Calculated properties

## ZrS3 [P21/m], +0.75% uniaxial strain along [100]
GFN1-xTB (tight binding) results
remark: doubtful: it relaxed to a cell whose proportions differ from the given one's by over 8%
volume: 19.0 Å³/atom

## AgAu2BaCd [F222, No. 22]
r2SCAN meta-GGA results
density of states within about 0.4 eV of the Fermi level: 0.398 states/eV per atom